## cubic WO3, ε_biax = -0.5% in the (001) plane
GW (G0W0 from PBE) results
computed smallest direct gap: 2.243 eV
experiment: unstrained WO3 (P21/c): smallest direct gap = 3.5 eV (direct optical gap, photoelectrochemical)

## BiSbS3 (C2/m, monoclinic)
r2SCAN+D3(BJ) results
computed smallest direct gap: 1.315 eV